* gas-phase DEA pathway of Ru(CO)$_2$(PH$_3$) with Ru(CO)(PH$_3$)⁻ as the ionic fragment and CO as the neutral fragment: PBE0-D3(BJ)//ωB97X-D3(BJ) (remark: not checked against measurements) thermochemical onset at 0 K 1.05 eV
* the gas-phase dissociative electron attachment e⁻ + WH2Cl2 → WHCl2⁻ + H: ωB97M-V//ωB97X-D3(BJ) (remark: not checked against measurements) thermochemical onset at 0 K 1.13 eV
* the gas-phase dissociative electron attachment e⁻ + InHMe2 → InMe2⁻ + H: PBE0-D3(BJ)//ωB97X-D3(BJ) (remark: not checked against measurements) thermochemical onset at 0 K 1.73 eV
* gas-phase dissociative ionization e⁻ + InMe2Ph → InMe2 + Ph⁺ + 2 e⁻: r²SCAN-D4//ωB97X-D3(BJ) (remark: not checked against measurements) thermochemical onset at 0 K 11.11 eV
* gas-phase dissociative ionization e⁻ + ZrMe(OMe) → ZrMe + OCH3⁺ (rearranged) + 2 e⁻: PBE0-D3(BJ)//ωB97X-D3(BJ) (remark: not checked against measurements; a ground state's spin is unsure) thermochemical onset at 0 K 12.30 eV
* the gas-phase dissociative ionization e⁻ + AuCl(NH3) → AuCl + NH3⁺ + 2 e⁻: B2GP-PLYP-D3(BJ)//ωB97X-D3(BJ) (remark: not checked against measurements) thermochemical onset at 0 K 12.08 eV
* gas-phase dissociative electron attachment e⁻ + Mo(MeCp)(CO)(NO) → Mo(MeCp)(CO)⁻ + NO: r²SCAN-D4//ωB97X-D3(BJ) (remark: not checked against measurements; a ground state's spin is unsure) thermochemical onset at 0 K 2.87 eV
* the gas-phase dissociative ionization e⁻ + RuI(CO)2 → RuI(CO)⁺ + CO + 2 e⁻: B2GP-PLYP-D3(BJ)//ωB97X-D3(BJ) (remark: not checked against measurements) thermochemical onset at 0 K 10.45 eV
* electron-induced cleavage of a free W(CO)$_2$(PH$_3$) molecule into neutral W(CO)$_2$, the PH$_3$⁺ fragment ion and 2 outgoing electrons: PBE0-D3(BJ)//ωB97X-D3(BJ) (remark: not checked against measurements) thermochemical onset at 0 K 11.80 eV
* gas-phase dissociative ionization e⁻ + SiEt(OMe)2 → SiEt(OMe)⁺ + OCH3 + 2 e⁻: CCSD(T)//ωB97X-D3(BJ) (remark: not checked against measurements) thermochemical onset at 0 K 11.19 eV
* the gas-phase dissociative ionization e⁻ + InMe2Cl → InMeCl + CH3⁺ + 2 e⁻: CCSD(T)//ωB97X-D3(BJ) (remark: not checked against measurements) thermochemical onset at 0 K 12.48 eV
* gas-phase dissociative electron attachment e⁻ + MoO(OEt) → Mo(OEt) + O⁻: r²SCAN-D4//ωB97X-D3(BJ) (remark: not checked against measurements) thermochemical onset at 0 K 5.30 eV
* gas-phase dissociative ionization e⁻ + HfCl(OMe)3 → Hf(OMe)3 + Cl⁺ + 2 e⁻: ωB97M-V//ωB97X-D3(BJ) (remark: not checked against measurements) thermochemical onset at 0 K 18.43 eV
* dissociative (e,2e) reaction of gas-phase ReOCl leading to neutral ReCl and the O⁺ ion: PBE0-D3(BJ)//ωB97X-D3(BJ) (remark: not checked against measurements; a ground state's spin is unsure) thermochemical onset at 0 K 20.40 eV
* gas-phase dissociative electron attachment e⁻ + ZnMe2(OMe2) → ZnMe(OMe2)⁻ (as loosely held pieces) + CH3: B2GP-PLYP-D3(BJ)//ωB97X-D3(BJ) (remark: not checked against measurements) thermochemical onset at 0 K 2.39 eV
* electron-impact cracking of GeHBr$_3$ gas to GeBr$_3$⁺ + H + 2e⁻: CCSD(T)//ωB97X-D3(BJ) (remark: not checked against measurements) thermochemical onset at 0 K 11.29 eV
* the gas-phase dissociative electron attachment e⁻ + BiF → Bi + F⁻: B2GP-PLYP-D3(BJ)//ωB97X-D3(BJ) (remark: not checked against measurements) thermochemical onset at 0 K 0.56 eV
* the gas-phase dissociative ionization e⁻ + BaCl → Ba + Cl⁺ + 2 e⁻: CCSD(T)//ωB97X-D3(BJ) (remark: not checked against measurements) thermochemical onset at 0 K 17.43 eV
* gas-phase dissociative ionization e⁻ + GeH3(OiPr) → GeH2(OiPr) + H⁺ + 2 e⁻: ωB97M-V//ωB97X-D3(BJ) (remark: not checked against measurements) thermochemical onset at 0 K 16.90 eV
* the gas-phase dissociative electron attachment e⁻ + Fe(C4H6)(CO) → Fe(C4H6)⁻ + CO, ligand: butadiene: r²SCAN-D4//ωB97X-D3(BJ) (remark: not checked against measurements; a ground state's spin is unsure) thermochemical onset at 0 K 1.66 eV
* I⁻ formation from gaseous CHFI$_2$ by electron-induced ion-pair dissociation, leaving CHFI⁺: PBE0-D3(BJ)//ωB97X-D3(BJ) (remark: not checked against measurements) thermochemical onset at 0 K 7.25 eV
* Br⁻ formation from gaseous BH$_2$Br by electron-induced ion-pair dissociation, leaving BH$_2$⁺: CCSD(T)//ωB97X-D3(BJ) (remark: not checked against measurements) thermochemical onset at 0 K 9.47 eV
* the gas-phase dissociative electron attachment e⁻ + NH2I → NHI + H⁻: B2GP-PLYP-D3(BJ)//ωB97X-D3(BJ) (remark: not checked against measurements) thermochemical onset at 0 K 3.47 eV
* gas-phase dissociative ionization e⁻ + NiH(acac) → NiH + acac⁺ (rearranged) + 2 e⁻, acac: acetylacetonato: ωB97M-V//ωB97X-D3(BJ) (remark: not checked against measurements) thermochemical onset at 0 K 11.73 eV
* H⁻ formation from gaseous CHF$_2$O by electron-induced ion-pair dissociation, leaving COF$_2$⁺, parent molecule: difluoromethoxy radical: CCSD(T)//ωB97X-D3(BJ) (remark: not checked against measurements) thermochemical onset at 0 K 12.38 eV
* the gas-phase dissociative ionization e⁻ + iPrNH2 → NHiPr⁺ (rearranged) + H + 2 e⁻, parent molecule: isopropylamine: B2GP-PLYP-D3(BJ)//ωB97X-D3(BJ) (remark: this method's mean absolute error is over its lab check's limit) thermochemical onset at 0 K 8.96 eV
* the gas-phase dissociative electron attachment e⁻ + Al(OEt) → Al⁻ + OEt: B2GP-PLYP-D3(BJ)//ωB97X-D3(BJ) (remark: not checked against measurements; a structure keeps a stray imaginary mode) thermochemical onset at 0 K 4.73 eV
* dissociative attachment of a free electron to ZrI$_3$ (gas phase, products ZrI$_2$⁻ and I): B2GP-PLYP-D3(BJ)//ωB97X-D3(BJ) (remark: not checked against measurements; includes a large, rough spin-orbit shift; a ground state's spin is unsure) thermochemical onset at 0 K 2.28 eV
* EI fragmentation PbBr + e⁻ → Br⁺ + Pb + 2e⁻ in the gas phase: CCSD(T)//ωB97X-D3(BJ) (remark: not checked against measurements; an atom's spin-orbit lowering may be too small) thermochemical onset at 0 K 14.44 eV
* dissociative ionization of gaseous Rh(O$_2$CH)$_2$ by electron impact to give Rh(O$_2$CH), rearranged O$_2$CH⁺ and 2 outgoing electrons: CCSD(T)//ωB97X-D3(BJ) (remark: not checked against measurements) thermochemical onset at 0 K 11.65 eV
* electron-impact cracking of HCN gas to CH⁺ + N + 2e⁻, parent molecule: hydrogen cyanide: ωB97M-V//ωB97X-D3(BJ) thermochemical onset at 0 K 20.32 eV
* the gas-phase dissociative electron attachment e⁻ + TaOCl → TaCl⁻ + O: ωB97M-V//ωB97X-D3(BJ) (remark: not checked against measurements; a ground state's spin is unsure; spin-contaminated; lacks the spin-orbit correction) thermochemical onset at 0 K 6.86 eV